Calculated properties

* clean (010) surface of β-Ga₂O₃, F atom (bonded to Ga of the surface) of reacted WF6 (split into F5W (on Ga and O) and F (on Ga)), adsorption density 0.73 nm⁻²: HSE06 ΔSCF on r²SCAN+rVV10 geometries (remark: not checked against measurements; the surface is metastable, as it has a lower form; other products may be lower) F 1s core-level shift (CLS) from the line of F bound to W in gas-phase WF₆ -4.40 eV
* bare wurtzite ZnO(10-10), F atom (in F5Mo; bonded to Mo, and to Zn of the surface; F-Mo 2.01 Å, F-surface Zn 1.94 Å) of reacted MoF6 (split into F5MoO (with O from the slab, on Zn) and F (on Zn)), coverage 0.75 per nm²: r²SCAN ΔSCF on r²SCAN+rVV10 geometries (remark: not checked against measurements; other products may be lower) F 1s core-level shift (CLS) from the line of F bound to Mo in gas-phase MoF₆ -2.28 eV, F 1s CLS in the initial-state approximation, relative to F bonded to Mo in isolated MoF₆ molecules -1.48 eV, electronic relaxation part of the fluorine 1s XPS shift, referenced to F attached to Mo in MoF₆ vapour -0.80 eV
* bare Cu(111) slab, F atom (bonded to Si; one of 3 alike) of intact adsorbed SiF3, adsorption density 1.14 nm⁻²: PBEsol ΔSCF on r²SCAN+rVV10 geometries (remark: not checked against measurements) F 1s BE shift (after adding the work function of the surface without adsorbates, reference: F attached to H in HF vapor) -3.93 eV
* clean RuAl(110) slab, F atom (bonded to C; one of 6 alike) of intact adsorbed hexafluorobutadiene, adsorption density 1.00 nm⁻²: r²SCAN ΔSCF on r²SCAN+rVV10 geometries (remark: not checked against measurements; at best metastable, as a reacted form is lower) ΔE_B(F 1s) + Φ(adsorbate-free surface), relative to the average over 6 F bonded to C in gaseous C₄F₆ -3.73 eV, initial-state part of the F 1s shift (relative to F bonded to C in gaseous C4F6, a mean over 6 such atoms, after adding the adsorbate-free surface's work function) -1.16 eV, final-state (screening) part of the F 1s shift (relative to F bonded to C in gaseous C4F6, a mean over 6 such atoms, after adding the adsorbate-free surface's work function) -2.57 eV
* zircon-type ZrSiO₄, F_O-Y_Zr pair, charge 0, atom: F with 1 Si at 1.66 Å, 1 Y at 2.33 Å and 1 Zr at 2.49 Å, part of the defect: PBEsol ΔSCF on r²SCAN geometries (remark: such values missed their lab check, which had only other elements) F 1s core-level binding energy shift relative to substitutional F on the O site in charge state +1 -0.29 eV
* Ru(0001) with a quarter monolayer of atomic oxygen adsorbed at hcp hollows in a (2×2) arrangement, F atom (bonded to C, and to Ru of the surface) of intact adsorbed CF2, adsorption density 0.99 nm⁻²: PBEsol ΔSCF on r²SCAN+rVV10 geometries (remark: not checked against measurements; at best metastable, as a reacted form is lower) F 1s BE shift (after adding the work function of the surface without adsorbates, reference: F attached to C in CF₂ vapor) -4.77 eV
* AlN(101̄0) with one OH on each surface Al atom and one H on each surface N atom, F atom (bonded to W; one of 5 alike) of intact adsorbed WF6, adsorption density 1.08 nm⁻²: HSE06 ΔSCF on r²SCAN+rVV10 geometries (remark: not checked against measurements; the surface is metastable, as it has a lower form; partly dissociated, with a bond stretched by over 18%; at best metastable, as a reacted form is lower; a bond of the surface opens) F 1s core-level shift (CLS) from the line of F bound to W in gas-phase WF₆ -3.02 eV
* clean In₀.₅Ga₀.₅As(110) slab, F atom (in F3S, which has no bond to the surface; bonded to S; F-S 1.58 Å) of reacted SF6 (split into F3S (with no bond to the surface), F (on In), F (on As) and F (on Ga)), adsorption density 0.69 nm⁻²: r²SCAN ΔSCF on r²SCAN+rVV10 geometries (remark: not checked against measurements; the alloy is an ordered stand-in; other products may be lower; less sure, as electrons probably drifted into a level that the hole pulls down) F 1s core-level shift (CLS) from the line of F bound to S in gas-phase SF₆ -2.16 eV, electronic relaxation part of the fluorine 1s XPS shift, referenced to F attached to S in SF₆ vapour -2.38 eV
* clean (010)-oriented NiSi surface (Pnma convention, b shorter than a and c), F atom (bonded to Si; one of 2 alike) of intact adsorbed SiF2, adsorption density 0.89 nm⁻²: r²SCAN ΔSCF on r²SCAN+rVV10 geometries (remark: not checked against measurements; the thin slab distorts; the surface is metastable, as it has a lower form; at best metastable, as a reacted form is lower) F 1s BE shift (after adding the work function of the surface without adsorbates, reference: F attached to Si in SiF₂ vapor) -2.86 eV, F 1s BE shift, initial-state part (adsorbate-free surface WF added, reference: F bonded to Si in gas-phase SiF₂) -0.35 eV, F 1s BE shift due to final-state effects, referenced to F bound to Si in SiF₂ vapor (WF of the adsorbate-free surface added to the BE) -2.51 eV
* amorphous InGaZnO₄ surface at a coverage of 6.9 OH per nm², F atom (bonded to In of the surface; F-surface In 2.15 Å) of reacted ClF3 (split into ClF2O (with O from the slab, on In) and F (on In)), adsorption density 0.86 nm⁻²: r²SCAN ΔSCF on r²SCAN+rVV10 geometries (remark: not checked against measurements; one small patch, and a learned potential made the glass; the surface is metastable, as it has a lower form; other products may be lower) E_B(F 1s) minus mean E_B of the 3 F bonded to Cl in gaseous ClF₃ -4.90 eV, ΔE_IS(F 1s) relative to F bonded to Cl in gaseous ClF₃, averaged over 3 such F atoms -3.14 eV, final-state (screening) contribution to the F 1s binding-energy shift relative to F bonded to Cl in gaseous ClF₃, averaged over 3 such atoms -1.76 eV
* clean NiAl(110) slab, F atom (bonded to Al of the surface; one of 2 alike) of reacted ClF3 (split into Cl (on Al and Ni) and 3 × F (on Al)), adsorption density 1.08 nm⁻²: r²SCAN ΔSCF on r²SCAN+rVV10 geometries (remark: not checked against measurements; other products may be lower) ΔE_B(F 1s) + Φ(adsorbate-free surface), relative to the average over 3 F bonded to Cl in gaseous ClF₃ -5.06 eV, initial-state part of the F 1s shift (relative to F bonded to Cl in gaseous ClF3, a mean over 3 such atoms, after adding the adsorbate-free surface's work function) -2.96 eV, final-state (screening) part of the F 1s shift (relative to F bonded to Cl in gaseous ClF3, a mean over 3 such atoms, after adding the adsorbate-free surface's work function) -2.10 eV
* bare, distorted (100) surface of cubic TaN, F atom (bonded to W, and to Ta of the surface; F-W 2.10 Å, F-surface Ta 2.13 Å; one of 4 alike) of intact adsorbed WF6, adsorption density 0.65 nm⁻²: r²SCAN ΔSCF on r²SCAN+rVV10 geometries (remark: not checked against measurements; the thin slab distorts; the surface is metastable, as it has a lower form; a lower magnetic state wasn't used; the slab is probably too thin, so it may be 0.4 eV off; a bond of the surface opens) F 1s BE shift (after adding the work function of the surface without adsorbates, reference: F attached to W in WF₆ vapor) -4.80 eV, F 1s BE shift, initial-state part (adsorbate-free surface WF added, reference: F bonded to W in gas-phase WF₆) -2.43 eV, F 1s BE shift due to final-state effects, referenced to F bound to W in WF₆ vapor (WF of the adsorbate-free surface added to the BE) -2.37 eV
* H-terminated Si(110) (one H per top-layer Si atom), F atom (bonded to Si of the surface; one of 3 alike) of reacted ClF3 (split into Cl (on Si) and 3 × F (on Si)), adsorption density 0.80 nm⁻²: HSE06 ΔSCF on r²SCAN+rVV10 geometries (remark: not checked against measurements; other products may be lower) E_B(F 1s) minus mean E_B of the 3 F bonded to Cl in gaseous ClF₃ -1.96 eV
* bare Rh(111), F atom (bonded to C; F-C 1.35 Å; one of 4 alike) of intact adsorbed hexafluorobutadiene, coverage 1.01 per nm²: PBEsol ΔSCF on r²SCAN+rVV10 geometries (remark: not checked against measurements) ΔE_B(F 1s) + Φ(adsorbate-free surface), relative to gaseous C₄F₆ F bonded to C at 1.31 Å -4.03 eV
* bare monoclinic-phase HfO₂ (1̄11) substrate, F atom (in F5W; bonded to W; 1.9 Å above the adsorbate-free surface's top heavy atom; one of 2 alike) of the adsorbed product of the step WF6 → WF5* + F*, adsorption density 0.76 nm⁻²: PBEsol ΔSCF on r²SCAN+rVV10 geometries (remark: not checked against measurements; the product may have lower forms; less sure, as electrons probably drifted into a level that the hole pulls down) F 1s core-level shift (CLS) from the line of F bound to W in gas-phase WF₆ -2.80 eV
* bare monoclinic-phase ZrO₂ (1̄11) substrate, F atom (in F3S; bonded to S) of reacted SF4 (split into F3S (on O and Zr) and F (on Zr)), adsorption density 0.75 nm⁻²: r²SCAN ΔSCF on r²SCAN+rVV10 geometries (remark: not checked against measurements; other products may be lower) E_B(F 1s) minus mean E_B of the 4 F bonded to S in gaseous SF₄ -1.24 eV, ΔE_IS(F 1s) relative to F bonded to S in gaseous SF₄, averaged over 4 such F atoms 0.52 eV, final-state (screening) contribution to the F 1s binding-energy shift relative to F bonded to S in gaseous SF₄, averaged over 4 such atoms -1.76 eV